First-principles data

crystal	symmetry	system	functional	remark	result
TiAu2Zn2 (110)	Cmcm	8.2-Å-thick slab	DFT-PBEsol	-	surface energy per unit area 1.5 J/m2
Pd4AgSn	-	(100)-oriented film, thickness: approx. 8 Å, indexing: ordered cell, substitution: Au for outermost Pd	HSE12	-	theoretical Eg 0.0 eV
Pb3SnS4	P21/m	-	hybrid DFT (HSE06)	-	cell parameter a 7.420 Å; cell parameter along the b axis 4.198 Å; lattice parameter c 13.91 Å; theoretical density 6.741 g/cm³; avg. NN distance rNN 2.742 Å; conventional unit cell angle β 99.20 deg
defect chalcopyrite zinc gallium selenide	-	silver substitutional on zinc (Ag_Zn), 1 of 5 replaced	DFT-PBEsol	-	ΔE_sub 1.9 eV
LaSc2Ga2	I4/mmm	neutral gallium-on-lanthanum antisite (Ga_La), periodic cell with 25 atoms	DFT (r2SCAN)	-	density of electronic states g(E) within roughly 0.4 eV on either side of the Fermi level 0.967 states/eV per atom
Ti2OF5	Imm2	-	hybrid DFT (HSE06)	-	maximum site-projected spin moment 0.381 μ_B
Au3Cu	Pm-3m	tantalum substitutional on gold (Ta_Au), 1 of 24 replaced	DFT (LDA)	doubtful: it includes the strain energy of another functional's geometry	ΔE_sub 0.4 eV
Ca2LaIr	Pnma	(010) surface, 9.6 Å film	hybrid DFT (HSE06)	-	vacuum work function 2.6 eV